First-principles data

cubic NaLi2As in #225 | HSE12 | calculated direct band gap: 2.744 eV
BeHg3TeS3 in R3m | HSE | directional harmonic mean hole mass ⟨1/mh*⟩⁻¹: 0.838 mₑ | formation energy referenced to the P-43m phases of BeHg3Te4 and BeHg3S4: 22.95 meV atom⁻¹
Sc2AlC MAX phase | DFT-LDA | volume per atom: 16.7 Å³/atom
rhombohedral Al4Sb3As in #166, P = 6 GPa | r2SCAN+SOC | volume per atom: 20.6 Å³/atom
CsCl-type RhZr | r²SCAN | density: 9.139 g/cc | mean nearest-neighbor separation: 2.840 angstrom | a-axis lattice constant: 3.280 angstrom | average nearest-neighbor distance at the 8-coordinate Zr site: 2.840 angstrom [experiment: a = 3.255 Å (CsCl-type, high-temperature form)]
CsRb2TaPo4 in I-42m | optB88-vdW | calculated Eg: 1.09 eV
rhombohedral yttrium(III) telluride in #167 | PET-MAD-S 1.6 (machine-learned potential) | volume per atom: 36.0 Å³/atom
tetragonal NbZn2Ga in #123, -1.5% uniaxial strain parallel to [100] | BEEF-vdW | density of states within about 0.2 eV of the Fermi energy: 0.227 states/eV per atom | ⟨vF⟩: 7.053 10⁵ m/s | strain-induced change in total energy: 2.148 meV atom⁻¹ | axial stress under uniaxial loading (tensile positive): -2.628 GPa
hexagonal La2Ni2GeSi in #187 | GGA-PBEsol | K0: 97 GPa
VMo2AlC2 in P63/mmc | SevenNet-0 (machine-learned potential) | G_VRH: 53.28 GPa | aggregate Young's modulus Y (VRH): 147.2 GPa | second-order elastic constant C11: 275.3 GPa | second-order elastic constant C12: 173.1 GPa | second-order elastic constant C13: 167.0 GPa | second-order elastic constant C33: 299.3 GPa
monoclinic CsH2N in #11 | HSE | calculated Eg: 3.42 eV
cubic ScPdCoIn in #216 | GAM | volume per atom: 17.2 Å³/atom